TiRhIn (P4/mmm)
functional: DFT (r2SCAN)
EFG V_zz (Ti): 2.22 ×10²¹ V/m²
η_Q(Ti): 0.00
magnitude of e²qQ/h at the Ti site: 13.2 MHz
highest-frequency Ti NQR line: 2.84 MHz
EFG V_zz (Rh): -2.81 ×10²¹ V/m²
η_Q(Rh): 0.00

Ag₅GaAl (Cmcm)
functional: DFT (r2SCAN)
EFG V_zz (Ga): -6.73 ×10²¹ V/m²
η_Q(Ga): 0.51
magnitude of e²qQ/h at the Ga site: 27.8 MHz
highest-frequency Ga NQR line: 14.5 MHz
EFG V_zz (Al): 2.65 ×10²¹ V/m²
η_Q(Al): 0.30

Sr₄TiRuO₈ (Cmmm)
functional: DFT (r2SCAN)
EFG V_zz (Ti): -1.06 ×10²¹ V/m²
η_Q(Ti): 0.02
magnitude of e²qQ/h at the Ti site: 6.33 MHz
highest-frequency Ti NQR line: 1.36 MHz
EFG V_zz (Ru): 15.0 ×10²¹ V/m²
η_Q(Ru): 0.00

Tl₂InPaS₅ (Cmc2₁)
functional: r2SCAN+rVV10
EFG V_zz (In): -13.9 ×10²¹ V/m²
η_Q(In): 0.65
magnitude of e²qQ/h at the In site: 259 MHz
highest-frequency In NQR line: 41.7 MHz
EFG V_zz (Pa): -27.2 ×10²¹ V/m²
η_Q(Pa): 0.38

Pb₂SnF₈ (C2/m)
functional: DFT (r2SCAN)
EFG V_zz (Pb): 15.0 ×10²¹ V/m²
η_Q(Pb): 0.97
EFG V_zz (Sn): -7.50 ×10²¹ V/m²
η_Q(Sn): 0.00

Ni₅SnS₂ (I4/mmm)
functional: r2SCAN+rVV10
EFG V_zz (Sn): 0.87 ×10²¹ V/m²
η_Q(Sn): 0.00
EFG V_zz (S): -1.78 ×10²¹ V/m²
η_Q(S): 0.00
magnitude of e²qQ/h at the S site: 3.00 MHz
highest-frequency S NQR line: 1.50 MHz

Ba₃Mg₂Ag₂Au₄ (P3̄m1)
functional: DFT (r2SCAN)
EFG V_zz (Mg): -0.08 ×10²¹ V/m²
η_Q(Mg): 0.00
magnitude of e²qQ/h at the Mg site: 0.408 MHz
highest-frequency Mg NQR line: 0.123 MHz
EFG V_zz (Ag): 10.6 ×10²¹ V/m²
η_Q(Ag): 0.00

La₄SnSb₂ (I4̄2d)
functional: r2SCAN+rVV10
EFG V_zz (Sb): 7.35 ×10²¹ V/m²
η_Q(Sb): 0.21
magnitude of e²qQ/h at the Sb site: 96.5 MHz
highest-frequency Sb NQR line: 28.7 MHz